crystal & symmetry & case & functional & remark & result \\
\hline
AlSiCN & P3m1, No. 156 & at 300 kelvin & r2SCAN & - & phonon thermal conductivity along the a axis 340 W/(m·K); κ_ph ∥ b 340 W/(m·K); lattice thermal conductivity κ_l in the c direction 230 W/(m·K) \\
CsSnSe3 & P-1 & electrons & HSE06 + SOC & - & thermopower at 300 K for a doping level of 1e+18 cm⁻³ -458 μV K⁻¹; thermopower at 300 K for a doping level of 1e+19 cm⁻³ -264 μV K⁻¹; thermopower at 300 K for a doping level of 1e+20 cm⁻³ -105 μV K⁻¹; thermopower at 300 K for a doping level of 1e+21 cm⁻³ -33 μV K⁻¹ \\
cubic HgTe & F4̄3m, No. 216 & - & r2SCAN + SOC & The undoped crystal's own electrons and holes change the coefficient by 10 μV/K or more up to 10¹⁹ per cm³ at 300 K, up to 10¹⁹ at 600 K and up to 10²⁰ at 900 K, and the second set's often at heavier doping and lower temperature too. Those values, of which some even have their sign reversed, hang on the gap, and on giving electrons and holes the same relaxation time. r2SCAN can close a real gap. HSE06 gives these bands no gap & Seebeck coefficient α at 300 K without doping -45 μV K⁻¹; Seebeck coefficient α at 600 K without doping -41 μV K⁻¹; Seebeck coefficient α at 900 K without doping -38 μV K⁻¹ \\
TaInBa₄O₈ & Cmmm, No. 65 & at 600 kelvin & r2SCAN & - & third- to second-order force ratio F_3/F_2 in percent at classical thermal displacements 23; percent of heat-carrying phonon scattering due to four-phonon processes 22; wave-like tunneling share of κ_L in percent 28 \\
RbVO₈I₂ & P1̄, No. 2 & - & r2SCAN & - & mass-specific isochoric heat capacity at 298 K 0.442 J g⁻¹ K⁻¹ \\
PbTlCs & Cm, No. 8 & - & r2SCAN & - & average phonon frequency of the Cs atoms 44 cm-1; average phonon frequency of the Tl atoms 51 cm-1; average phonon frequency of the Pb atoms 60 cm-1 \\
TiS₂O₈ & R3, No. 146 & - & r2SCAN & without LO-TO splitting & highest-frequency Γ mode without LO–TO splitting 1384 cm-1 \\
In₂CaBa₂P₄ & C2/m, No. 12 & at 300 kelvin & r2SCAN+rVV10 & - & phonon thermal conductivity along the a axis 1.8 W/(m·K); κ_ph ∥ b 3.4 W/(m·K); lattice thermal conductivity κ_l in the c direction 1.7 W/(m·K) \\
SiP2Se6 & R3 & electrons & r2SCAN + SOC & - & maximum S²σ/τ at 300 K for abs(S) ≥ 100 μV/K 1.9 ×10¹⁰ W/(m K² s) \\
ScCuCaTe₂Se & Cmcm, No. 63 & negative charge carriers (e⁻) & r2SCAN + SOC & The undoped crystal's own electrons and holes change the coefficient by 10 μV/K or more up to 10¹⁸ per cm³ at 600 K and up to 10¹⁹ at 900 K, and the second set's often at heavier doping and lower temperature too. Those values, of which some even have their sign reversed, hang on the gap, and on giving electrons and holes the same relaxation time. r2SCAN usually makes a gap too narrow. HSE06 gives these bands a gap of 0.84 eV & peak relaxation-time-normalized power factor at 300 K 4.3 ×10¹⁰ W/(m K² s); peak relaxation-time-normalized power factor at 600 K 14 ×10¹⁰ W/(m K² s); peak relaxation-time-normalized power factor at 900 K 24 ×10¹⁰ W/(m K² s) \\
HfZnN₂ & P3m1, No. 156 & - & r2SCAN & without LO-TO splitting & highest-frequency Γ mode without LO–TO splitting 708 cm-1 \\
Au₂MgO₄ & I4₁/a, No. 88 & - & r2SCAN & has imaginary modes & optical permittivity ε_opt 6.78; refraction index 2.60; birefringence magnitude 0.323; reflectivity below the band gap 0.198; electronic polarizability α_e 13.0 Å³ per formula unit; highest polar longitudinal optical phonon frequency 675 cm-1 \\